| crystal | space group | system | theory | remark | result |
|---|---|---|---|---|---|
| AuCuGe2 | P-3m1 | -1% biaxial strain in the (10-10) plane | GGA-PBE | - | density of states within about 0.2 eV of the Fermi level 0.348 states/eV per atom; mean Fermi velocity 9.972 10⁵ m/s; energy relative to the unstrained cell 1.179 meV/atom; mean in-plane stress, positive in tension -1.037 GPa |
| WMoGeSi<sub>3</sub> | Amm2 | -0.5% biaxial strain parallel to (100) | GGA-PBEsol | doubtful | density of states within about 0.2 eV of the Fermi level 0.099 states/eV per atom |
| platinum antimonide (Pt<sub>2</sub>Sb<sub>3</sub>) | P6<sub>3</sub>/mmc | - | GGA-PBEsol | doubtful | density of states within about 0.2 eV of the Fermi level 0.593 states/eV per atom |
| CrZn3As2Cl2 | Cmm2 | +6.75% shear strain between [010] and [001] | DFT-LDA | - | density of states within about 0.2 eV of the Fermi level 0.257 states/eV per atom; spin polarisation near the Fermi level 76.00 %; largest spin moment on one atom 3.523 μB |
| Sc3RuIr2P3 | Amm2 | - | GGA-PBEsol | - | density of states within about 0.2 eV of the Fermi level 0.509 states/eV per atom |
| V3B4 | Immm | +1% biaxial strain in the (010) plane | GGA-PBEsol | - | density of states within about 0.2 eV of the Fermi level 0.406 states/eV per atom; energy relative to the unstrained cell 3.437 meV/atom; mean in-plane stress, positive in tension 6.609 GPa |
| HfPtSe4 | C2/m | - | DFT-LDA | doubtful | density of states within about 0.2 eV of the Fermi level 0.173 states/eV per atom |
| intermetallic GaAlBi<sub>2</sub> | P3m1 | - | r2SCAN meta-GGA | - | density of states within about 0.2 eV of the Fermi level 0.024 states/eV per atom; shear modulus (Hill average) 24.85 GPa; Young's modulus (Hill average) 62.65 GPa; elastic constant C11 80.28 GPa; elastic constant C12 30.34 GPa; elastic constant C13 19.16 GPa |
| BaPtSi3 | I4mm | - | RPBE | - | density of states within about 0.2 eV of the Fermi level 0.362 states/eV per atom |
| hafnium molybdenum nitride (HfMoN<sub>2</sub>) | P-6m2 | -4.5% biaxial strain parallel to (0001) | GGA-PBE | - | density of states within about 0.2 eV of the Fermi level 0.349 states/eV per atom; mean Fermi velocity 5.033 10⁵ m/s; energy relative to the unstrained cell 101.5 meV/atom; mean in-plane stress, positive in tension -30.16 GPa |
| cobalt palladium silicide (Co<sub>3</sub>PdSi<sub>4</sub>) | R3 | +1% biaxial strain parallel to (10-10) | r2SCAN meta-GGA | - | density of states within about 0.2 eV of the Fermi level 0.414 states/eV per atom |
| Hf<sub>2</sub>ZrSe<sub>4</sub>Te<sub>2</sub> | P3m1 | +1% biaxial strain parallel to (0001) | rev-vdW-DF2 | - | density of states within about 0.2 eV of the Fermi level 0.214 states/eV per atom; energy relative to the unstrained cell 1.949 meV/atom; mean in-plane stress, positive in tension 1.170 GPa |